Computed values

According to DFT-PBEsol, the band of the Si-O stretch of OH bonded to Si (mixed with the bend of OH bonded to Si; motion of the slab's own bonds; the lower in wavenumber of 2 such; 2 modes per cell) at the reacting site before the step O-MoOCl3* + H2O → O-MoOCl2(OH)* + HCl (earlier: MoOCl4 binds at O-H and loses Cl as HCl) on α-cristobalite SiO2(101) surface with 4.9 single silanol groups per nm² (simulation cell of 1.6 nm²) has a mean bond distance of the stretching bonds of 1.642 Å.